am-InGaZnO₄, O atom (neighbours Ga at 1.85 Å (which has 5 O), Zn at 2.02 Å (4 O), In at 2.09 Å (4 O); 3.32 Å from the defect) at an O vacancy holding two H (charge 0; as two H on metals; the missing O was bonded to 2 In and 1 Ga; nearest metals In at 2.0 Å, Ga at 2.0 Å, In at 2.9 Å, Ga at 3.6 Å and Ga at 3.9 Å) by HSE06 ΔSCF on r2SCAN geometries (remark: not checked against measurements; a learned potential made the glass; includes a lasting rearrangement of the glass) => ΔBE(O 1s) relative to the O mean in the defect-free film -0.44 eV
α-cristobalite SiO2(101) with 2.4 OSiMe3 and 2.4 OH per nm², O atom (in C3H6O; bonded to C, and to Si of the surface) of reacted acetone (turned into C4H9O (with CH3 from the slab, on Si)), coverage 0.61 per nm² by PBEsol ΔSCF on r2SCAN+rVV10 geometries (remark: not checked against measurements; one of several forms of this termination; other products may be lower) => core-level O 1s binding-energy shift (relative to O bonded to C in gaseous acetone) -1.55 eV